crystal & space group & case & method & remark & result \\
\hline
IrMnLaGe₂ & #119 & - & r2SCAN + SOC & - & magnetocrystalline anisotropy K 2.50 MJ/m³; MCA energy 1.5 meV per magnetic atom \\
FeLa & #166 & - & r2SCAN + SOC & - & orbital moment of La for c-axis magnetisation -0.011 Bohr magnetons; orbital moment of Fe for c-axis magnetisation 0.037 Bohr magnetons; orbital moment μ_L of La for spins parallel to the a axis -0.016 Bohr magnetons; orbital moment μ_L of Fe for spins parallel to the a axis 0.043 Bohr magnetons \\
IrHgAg₂F₈ & #10 & - & r²SCAN & - & V_zz(Ag) 3.47 ×10²¹ V/m²; EFG asymmetry (Ag) 0.05; V_zz(Hg) -39.4 ×10²¹ V/m²; EFG asymmetry (Hg) 0.75; size of the Hg NMR quadrupolar coupling C_Q 369 MHz; maximum mercury nuclear quadrupole resonance (NQR) frequency 201 MHz \\
tetragonal strontium magnesium tungstate & - & substitutional niobium on the tungsten site (Nb(W)), at the defect's most favorable μ limit & r2SCAN with HSE06 band edges & - & formation energy at the VBM for charge state 0 1.19 eV; formation energy at the VBM for charge state -1 2.22 eV \\
Ba2NH & R-3m & La on Ba's site & r2SCAN with HSE06 band edges & further charges may be stable & (1+/0) defect level above the top of the valence band 1.98 eV \\
ordered Hf₀.₇₅Zr₀.₂₅O₂ & #121 & missing hafnium atom (V(Hf)), 4d position, fractional coordinates 0, 0.5, 0.25, optimal growth conditions for forming this defect & r2SCAN with HSE06 band edges & From another starting structure this defect rearranged the whole cell, so a lower form exists, its energies are upper limits, and its levels may be wrong & formation energy at the VBM for charge state 0 5.76 eV; formation energy at the VBM for charge state -4 12.87 eV \\
orthorhombic VErO₃ & - & - & r2SCAN+U & - & spin splitting between the valence band edges 2.40 eV; energy separation between the spin-up and spin-down conduction band minima 0.96 eV \\
4H-stannic sulfide & #186 & substitutional niobium on the tin site (Nb(Sn)) & HSE06 & - & (0/1−) defect level above the top of the valence band 1.84 eV; (0/1−) defect level below the bottom of the conduction band 0.31 eV \\